Computed values

interstitial O in amorphous InGaZnO4 (cooled at 3 K/ps) (at a site where it rests at charge 0 as a peroxide ion, with O bonded to Zn at 2.08 Å, Ga at 2.20 Å, Zn at 2.21 Å, and O bonded to Ga at 1.93 Å, In at 2.20 Å) was studied in HSE06 (relaxed in HSE06) (remark: a learned potential made the glass; not checked against measurements, and a related check on crystals missed; one site in one model), where its effective correlation energy U equals 0.05 eV.